DFT results

| Crystal | Symmetry | Case | Functional | Remark | Result |
|---|---|---|---|---|---|
| alpha-quartz silicon(IV) oxide | - | defect pair of S on the O site and As on the Si site, global-minimum configuration found for each charge state | r²SCAN | not checked against measurements | P$_{min}$ (q = +1, E$_{F}$ at VBM), lowest principal value of the elastic dipole tensor P$_{ij}$ (P > 0 for expansion) 0.3 eV; intermediate principal value of the force dipole tensor (elastic dipole, positive for dilation of the crystal) in the +1 charge state, E$_{F}$ at the valence band top 2.4 eV; most positive principal value of the elastic dipole tensor for charge state +1, Fermi level pinned at the VBM (positive for an expansive defect) 8.8 eV |
| Zn→Rh substitution (Zn in place of Rh) at the Σ3 (112)[1$\bar{1}$0] symmetric tilt GB in CsCl-structure RhAl | - | solute swapped for a Rh atom 1.4 Å from the plane of the boundary, one per 0.87 nm² of boundary area | r²SCAN | not checked against measurements | energy change on moving the solute from a substitutional site in bulk RhAl to the segregation site -1.09 eV |
| Ru | Fm-3m | in tension along [211], other stresses relaxed | r²SCAN | - | smallest Christoffel matrix eigenvalue ρv² over all directions at 5% tensile strain 108.9 GPa |
| reaction HF* → F* + H* on Ru/Si-terminated CsCl-type RuSi(110) precovered with 10.3 F per nm² | - | 0.97 nm² surface supercell | harmonic transition-state theory on RPBE//rev-vdW-DF2 | the layer has a lower arrangement that the search missed; the barrier may be too high, as the path starts above the reactants' lowest state; the surface itself rearranges; counts from the reactant's rearranged layer; the top may be too high, as its layer is in a higher form than the reactant's; the search may have missed a lower arrangement of the layer; may include a further rebuilding of the surface; the layer is metastable; a lower path, on which other bonds change too, may exist | base-10 logarithm of the reaction probability per incident gas molecule at 300 °C, if not blocked by the layer -17.7 |